Computed values

MoWSi4(110) slab (No. 123), 6.8 Å film; LDA; mean distance to the closest neighbouring atom: 2.526 Å; film thickness measured between the outermost atomic centers: 4.580 Å; shortest interatomic contact: 2.491 Å
FeMnB2(010) slab (No. 26), 4.0 Å film; PBEsol; mean distance to the closest neighbouring atom: 1.869 Å; film thickness measured between the outermost atomic centers: 2.875 Å; shortest interatomic contact: 1.681 Å
Ti2NO(11-20) slab (No. 166), 6.0 Å film; PBEsol; mean distance to the closest neighbouring atom: 2.013 Å; film thickness measured between the outermost atomic centers: 4.557 Å; shortest interatomic contact: 1.997 Å
face-centered cubic palladium(111) slab, 9.0 Å film; PBEsol; mean distance to the closest neighbouring atom: 2.737 Å; film thickness measured between the outermost atomic centers: 6.723 Å; shortest interatomic contact: 2.734 Å
NiMo3(111) slab (No. 221), 8.8 Å film; PBEsol; mean distance to the closest neighbouring atom: 2.636 Å; film thickness measured between the outermost atomic centers: 6.505 Å; shortest interatomic contact: 2.622 Å
Al2O3 (alumina), (0001) surface slab, about 11 Å thick, with In for the outermost Al; PBEsol; mean distance to the closest neighbouring atom: 1.844 Å; height difference Δz between the highest and lowest atoms: 9.601 Å; distance from a substituent to the closest unsubstituted atom of the slab: 1.954 Å
RhNiAs (P4/nmm), (100) surface, 5.3 Å film; PBEsol; mean distance to the closest neighbouring atom: 2.353 Å; film thickness measured between the outermost atomic centers: 3.667 Å; shortest interatomic contact: 2.313 Å
AlIn2Sb2As(100) slab (No. 44), 6.6 Å film; PBEsol; mean distance to the closest neighbouring atom: 2.595 Å; film thickness measured between the outermost atomic centers: 5.098 Å; shortest interatomic contact: 2.460 Å
Rh (rhodium), (111) surface slab, about 11 Å thick, with Pt for the outermost Rh; PBEsol; mean distance to the closest neighbouring atom: 2.652 Å; height difference Δz between the highest and lowest atoms: 8.816 Å; distance from a substituent to the closest unsubstituted atom of the slab: 2.746 Å
orthorhombic PtSi (Pnma), (001) surface, 9.0 Å film; PBE; mean distance to the closest neighbouring atom: 2.414 Å; film thickness measured between the outermost atomic centers: 8.017 Å; shortest interatomic contact: 2.382 Å
CoZnTe2 (P-3m1), (10-10) surface, 7.3 Å film; PBEsol; mean distance to the closest neighbouring atom: 2.580 Å; film thickness measured between the outermost atomic centers: 6.028 Å; shortest interatomic contact: 2.523 Å
fcc nickel(111) slab, 9.9 Å film; LDA; mean distance to the closest neighbouring atom: 2.406 Å; film thickness measured between the outermost atomic centers: 7.862 Å; shortest interatomic contact: 2.402 Å
ZnTe (zinc telluride) (No. 186), (10-10) surface, 12.4 Å film; PBEsol; mean distance to the closest neighbouring atom: 2.552 Å; film thickness measured between the outermost atomic centers: 11.66 Å; shortest interatomic contact: 2.394 Å
In3NPAs(100) slab (No. 44), 6.0 Å film; PBEsol; mean distance to the closest neighbouring atom: 2.366 Å; film thickness measured between the outermost atomic centers: 4.927 Å; shortest interatomic contact: 2.153 Å
Zn2CdMgO4(11-20) slab (No. 156), 5.0 Å film; PBE; mean distance to the closest neighbouring atom: 1.949 Å; film thickness measured between the outermost atomic centers: 3.716 Å; shortest interatomic contact: 1.870 Å
MnP-type PtGe (Pnma), (100) surface, 8.6 Å film; LDA; mean distance to the closest neighbouring atom: 2.454 Å; film thickness measured between the outermost atomic centers: 7.614 Å; shortest interatomic contact: 2.420 Å
SiO2 (silica) (No. 9), (010) surface, 8.8 Å film; PBE; mean distance to the closest neighbouring atom: 1.581 Å; film thickness measured between the outermost atomic centers: 7.629 Å; shortest interatomic contact: 1.535 Å
MgCd3O4 (Cm), (010) surface, 8.9 Å film; PBE; mean distance to the closest neighbouring atom: 2.066 Å; film thickness measured between the outermost atomic centers: 7.455 Å; shortest interatomic contact: 1.907 Å
Al2InSb3(100) slab (No. 119), 4.4 Å film; r²SCAN; mean distance to the closest neighbouring atom: 2.654 Å; film thickness measured between the outermost atomic centers: 3.326 Å; shortest interatomic contact: 2.614 Å
TaHfC2(110) slab (No. 123), 6.8 Å film; PBEsol; mean distance to the closest neighbouring atom: 2.204 Å; film thickness measured between the outermost atomic centers: 4.586 Å; shortest interatomic contact: 2.087 Å
Na2S (Pnma), (001) surface, 16.6 Å film; PBEsol; mean distance to the closest neighbouring atom: 2.728 Å; film thickness measured between the outermost atomic centers: 15.01 Å; shortest interatomic contact: 2.642 Å
K3P (P63/mmc), (0001) surface, 9.7 Å film; LDA; mean distance to the closest neighbouring atom: 3.220 Å; film thickness measured between the outermost atomic centers: 8.186 Å; shortest interatomic contact: 3.165 Å
alpha-vanadium pentoxide(010) slab, 17.3 Å film; PBEsol; mean distance to the closest neighbouring atom: 1.688 Å; film thickness measured between the outermost atomic centers: 15.88 Å; shortest interatomic contact: 1.579 Å
SnGeSTe(11-20) slab (No. 160), 8.2 Å film; PBEsol; mean distance to the closest neighbouring atom: 2.576 Å; film thickness measured between the outermost atomic centers: 6.352 Å; shortest interatomic contact: 2.443 Å